When the initial uptake of Mo(C6H6)2 after the inhibitor aniline (100 Pa; a layer with a one-molecule gap in each cell wherever it stays) on bare W(110) surface versus an amorphous Si₃N₄ surface with 4.3 NH₂ per nm² and 4.3 NH per nm² (P_prec = 10 Pa) is calculated with transition-state theory on optB88-vdW//r2SCAN+rVV10 (no better than guessing on published processes) (remark: r2SCAN+rVV10 missed its lab check on sticking probabilities; first steps on ideal surfaces, not a film's selectivity; one patch of a glass that a learned potential made; the limits are for a further step that takes 1 s or no time; the slab has a lower form; this approach missed its lab check on selectivity; uptake on Si3N4 may be too low; uptake on W(110) may be too high), the lower bound on the base-10 logarithm of the uptake rate on W(110) relative to Si₃N₄ at 150 °C is 15.0, the lower bound on the base-10 logarithm of the uptake rate on W(110) relative to Si₃N₄ at 250 °C is 13.1, the lower bound on the base-10 logarithm of the uptake rate on W(110) relative to Si₃N₄ at 350 °C is 11.8, the upper bound on log10 of the uptake-rate ratio, W(110) to Si₃N₄, at 150 °C is 17.5, the upper bound on log10 of the uptake-rate ratio, W(110) to Si₃N₄, at 250 °C is 15.0 and the upper bound on log10 of the uptake-rate ratio, W(110) to Si₃N₄, at 350 °C is 13.3.